Computed values

cubic RuSi (Pm-3m) (under equibiaxial tensile strain in the (100) plane, relaxed along the normal) was studied in DFT-r2SCAN (remark: not checked against measurements; in r2SCAN an instability sets in before the peak), where its biaxial σ_ideal (true stress, first peak) equals 43.1 GPa, its biaxial engineering strain at peak stress equals 14 % and its ideal-strength-to-biaxial-modulus ratio equals 0.071.